{"formula": "m-O2Zr", "case": "Zn atom occupying a Zr lattice site, charge -1, spin 1/2, about C1 symmetry, nucleus: Zr with 7 O at 2.02 to 2.33 Å, 4.67 Å from the atom with the most spin", "xc": "DD-PBE0 on HSE06 geometries", "remark": "this charge is never the stable one", "quadrupole coupling eQVzz/h of ⁹¹Zr [MHz]": -24.3, "net spin on the atom (in its Voronoi cell) [electrons]": 0.002}
{"formula": "ordered Hf0.5Zr0.5O2", "sg": "Pc, monoclinic", "case": "native O interstitial complexed with a W atom occupying a Hf lattice site, polar orthorhombic phase, Hf and Zr in alternate (001) planes, charge -2, spin 1, about C1 symmetry, nucleus: Zr with 8 O at 2.06 to 2.87 Å, 3.51 Å from the atom with the most spin", "xc": "HSE06", "remark": "not checked against measurements", "quadrupole coupling eQVzz/h of ⁹¹Zr [MHz]": -17.9, "field-gradient asymmetry η": 0.64}